Calculated properties

Crystal  Space group  Case  Functional  Remark  Result
alpha-quartz silica  No. 154  point defect V_Si, spin-polarized, total moment 1 μB at charge state -1 and 0 μB at charge state -2, not the lowest-energy structure but a metastable one at charge state -1  HISS  one charge is never the lowest (negative U); this method missed its lab check  E(1-/2-) - E_VBM 4.71 eV; E_CBM - E(1-/2-) 4.26 eV
amorphous Al2O3 film surface with an areal OH density of 7.2/nm²  -  full inhibitor layer of isopropanol (bound by iPrOH + OH* → C3H7O* + H2O), 3.6 molecules per nm² in a 1.11 nm² surface cell  optB88-vdW//r2SCAN+rVV10  r2SCAN+rVV10 missed its lab check on layers' densities and losses; one patch of a glass that a learned potential made; the slab has a lower form  mean energy of reaction per molecule -0.33 eV; ΔEr of re-attaching the weakest-held molecule -0.26 eV
2H-MoSe2 (P63/mmc) with Re on 3.12% of the Mo sites (5.0×10²⁰ cm⁻³)  -  bulk layered crystal, periodic array of neutral dopants, at the undoped r2SCAN+rVV10 lattice, no spin-orbit coupling  r2SCAN on r2SCAN+rVV10 geometries  not checked against measurements; the mass is rough, as the band is strongly mixed  Fermi-surface band velocity as a fraction of the undoped band's, corrected for folding by the dopant superlattice 0.95
intermediate in the aqueous cleavage of the Si-C bond of Si(OH)3-CH2SiH3 (a cluster model of SiC or SiCO) by water (helped by ethylenediamine)  -  3 further explicit waters, etchant at 1 mol/L, associative path; at this point: adduct  ωB97M-V/SMD//B3LYP-D4  -  WBI of the Si–C bond to the leaving group 0.71; IAO net charge q(Si) of the central atom 1.76 e; IAO-derived partial atomic charge on the C being displaced -1.11 e
removal of one chlorine atom from an isolated NiClBr molecule to leave NiBr  -  -  r2SCAN-D4//ωB97X-D3(BJ)  not checked against measurements  ΔE_diss(0 K) 4.23 eV
the reaction TiBr* → Ti* + Br* on Si-terminated C54-TiSi2(111) precovered with 8.8 Si per nm²  -  1.36 nm² cell  harmonic transition-state theory on r2SCAN+rVV10//rev-vdW-DF2  the same calculation in rev-vdW-DF2 missed its lab check on clean surfaces' barriers  log10 of the forward rate constant in s⁻¹ at 200 °C 1.1; log10 of the forward rate constant in s⁻¹ at 300 °C 3.1; log10 of the forward rate constant in s⁻¹ at 400 °C 4.4; log10(k_rev/s⁻¹) at 300 °C, per site at unit coverages 10.2
interstitial O in amorphous In-Ga-Zn oxide (In:Ga:Zn = 1:3:6)  -  at a site where it rests at charge 0 as a peroxide ion, with O bonded to Ga at 1.88 Å, Zn at 2.04 Å, and O bonded to Ga at 1.99 Å, Zn at 2.00 Å  DD-PBE0  a learned potential made the glass; not checked against measurements, and a related check on crystals missed; one site in one model  E_CBM - E(0/2-) 1.53 eV; E(0/2-) - E_VBM 2.17 eV
Si substituting for one Ru atom 3.9 Å beneath the stepped Ru(10-15) surface  -  -  BEEF-vdW on rescaled rev-vdW-DF2 geometries  the same calculation in rev-vdW-DF2 missed its lab check on pure metals  E_sub (Si replacing Ru, solid Si and Ru as references) -0.46 eV
hexagonal lanthana  No. 164  point defect O_i, charge +1, spin 1/2, about Ci symmetry, nucleus: La with 7 O at 2.36 to 2.73 Å, 4.73 Å from the atom with the most spin, mean of 2 alike  r2SCAN on HSE06 geometries  this charge is never the stable one; the isotropic part lacks core polarization  isotropic part of the ¹³⁹La hyperfine tensor 1.92 MHz; ¹³⁹La dipolar hyperfine term A_dip (A∥ = A_iso + 2A_dip) 1.72 MHz
SiO2 on polar 4H-SiC surfaces  -  Si atom (bonded to 4 C at 1.80 to 1.87 Å; bonded to the added C; 3.5 Å into the 4H-SiC from the interface at the C face (000-1) of 4H-SiC) at interstitial C (charge +1; spin moment 1 μB; 5.3 Å into the 4H-SiC from the interface at the C face (000-1) of 4H-SiC) in a stack  r2SCAN ΔSCF on HSE06 geometries  atoms' shifts narrowly missed their lab check; one small model of the interface; the mean of any spin-split line; the frozen core made Si's shifts 12% too large in test molecules  Si 2p core-level shift (CLS) referenced to the same atom in the defect-free cell 0.34 eV
HBr adsorbed on bare α-MoO3(010)  -  coverage 0.77 per nm², intact  RPBE-D3//r2SCAN+rVV10  not checked against measurements  adsorption energy (negative if bound) -0.16 eV
adsorbate-free Ir(111)  -  Cl atom (in Cl5W; bonded to W) of reacted WCl6 (split into Cl5W (on Ir) and Cl (on Ir)), at a coverage of 0.98/nm²  PBEsol ΔSCF on r2SCAN+rVV10 geometries  not checked against measurements; other products may be lower; a charge-transfer final state, so the main line may lie higher  Cl 2p3/2 BE shift (after adding the work function of the surface without adsorbates, reference: Cl attached to W in WCl6 vapor) -2.22 eV
pristine GaN(10-10)  -  etch step CH2F2(g) → CH2F (on 1 N) + F (on 1 Ga) (CH2F2 breaking its C-F bond), simulation cell of 0.99 nm²  r2SCAN+rVV10  -  highest occupied orbital energy of the initial slab on the absolute vacuum scale -5.88 eV; vacuum-aligned LUMO level of the starting slab -3.96 eV; μ⊥(TS) − μ⊥(initial surface) per cell, positive toward the vacuum 0.16 e Å
amorphous InGaZnO_x (In/Ga/Zn molar ratio 5/1/3)  -  pristine, quenched model 2  HSE06 ΔSCF on r2SCAN geometries  such values missed their lab check; a learned potential made the glass  change in the mean O 1s − In 3d binding energy difference relative to crystalline In2O3 -0.03 eV; shift of the average ΔBE (O 1s − Ga 2p) from its value in crystalline β-Ga2O3 -0.42 eV; change in the mean O 1s − Zn 2p binding energy difference relative to crystalline ZnO -0.55 eV
a-InGaZnO4 (low density, 4.75 g/cc)  -  O atom (bonded to 1 In and 2 Ga; 3.24 Å from the defect) at an O vacancy (charge 0; the missing O was bonded to 1 In and 1 Ga; nearest metals In at 1.6 Å, Ga at 1.6 Å, In at 3.2 Å, Zn at 3.6 Å and Ga at 3.8 Å)  HSE06 on r2SCAN geometries  such values missed their lab check; a learned potential made the glass  C_Q(¹⁷O) 5.55 MHz
bare NiAl(110)  -  O atom (bonded to C and Al, and to Al of the surface) of intact adsorbed AlMe2(OiPr), coverage 1.08 per nm²  PBEsol ΔSCF on r2SCAN+rVV10 geometries  its lab check passed, but had no case like this  O 1s core-level binding energy (CLBE, Fermi-level reference, aligned to one measured peak) 531.67 eV